DFT results

Compound  Symmetry  Case  experimental value  Functional  Result
Ni3Ta  No. 223  -  -  PBEsol  calculated bandgap 0.00 eV
SrCd2Si2  I4/mmm  -  -  MS-B86bl  DOS near EF (about ±0.2 eV) 0.224 states/eV per atom
HfVSe2Te2  P-6m2  -  -  BEEF-vdW  single-crystal elastic constant C44 3.82 GPa; maximum site-projected spin moment 1.262 μB
damiaoite (In2Pt)  -  (111) biaxial strain, ε = +1.2%  -  r2SCAN  lowest q = 0 optical phonon frequency ν_opt (minus sign if imaginary) 130.5 cm⁻¹
Nb2HfC3  No. 164  -  -  AM05  mean atomic volume 11.4 Å³/atom
Ta2HfSi3C6  P3m1  -  -  HSE12s  mean atomic volume 12.4 Å³/atom
ZnMgS2  No. 156  (0001) in-plane biaxial strain of +2.4%, no out-of-plane cell relaxation  -  PET-OMat-S+D3(BJ) (machine-learned potential)  strain-induced change in total energy 10.71 meV/atom; direction-averaged in-plane stress σip (positive for tension) 3.256 GPa
Hf5Ni3  P4/mmm  -  -  PET-OMat-S (machine-learned potential)  bulk modulus 130 GPa
L12-ordered PtFe3  -  (110) in-plane biaxial strain of +2.4%, no out-of-plane cell relaxation  unstrained PtFe3 (ordered fcc, Pm-3m): ordered moment 2.7 μB (for Fe)  r2SCAN  DOS near EF (about ±0.2 eV) 0.866 states/eV per atom; average electron speed at the Fermi level 2.988 10⁵ m/s; spin polarization near the Fermi level -78.46 %; maximum site-projected spin moment 3.172 μB; strain-induced change in total energy 13.74 meV/atom; direction-averaged in-plane stress σip (positive for tension) 6.759 GPa
AgCuB2S4  No. 82  -  -  PBEsol  static relative permittivity 9.9
cubic BAs  F-43m  -3% uniaxial strain along [001]  -  r2SCAN  strain-induced change in total energy 10.20 meV/atom; axial stress under uniaxial loading (tensile positive) -7.861 GPa
Ti4SiO  No. 10  -  -  HSE06  lowest q = 0 optical phonon frequency ν_opt (minus sign if imaginary) -86.87 cm⁻¹